r²SCAN+rVV10 run on SiHMe3 adsorbed on aminated monoclinic HfO2(001), with 3.8 bridging NH2 and 3.8 bridging OH per nm², associative (non-dissociative) adsorption at 0.95 nm⁻² (remark: the surface is metastable, as it has a lower form) finished: shortest interfacial H-Hf bond, adsorbate H to substrate Hf = 2.33 Å